With rev-vdW-DF2, we obtain for CH3CHNCH3 on the Ni/Si-terminated NiSi(010) surface (b < a < c setting) a shortest bond from adsorbate C to surface Si of 1.95 Å, a shortest bond from adsorbate N to surface Si of 1.80 Å, a shortest bond from adsorbate N to surface Ni of 2.21 Å, a C-C bond length within the adsorbate of 1.53 Å and a C-N bond length within the adsorbate of 1.48 Å.